Simulation summary

low-density a-InGaZnO₄ model with ρ = 5.24 g·cm⁻³, Ga atom (bonded to 4 O; 2.49 Å from the defect) at interstitial H (charge -1; as H on metal; nearest metals Ga at 1.6 Å, Ga at 2.5 Å, In at 2.7 Å, Ga at 3.2 Å and Ga at 3.8 Å) / LAK on r²SCAN geometries (remark: such values missed their lab check; a learned potential made the glass; usually not the lowest form at this charge) / gallium-71 quadrupolar coupling C_Q: 14.0 MHz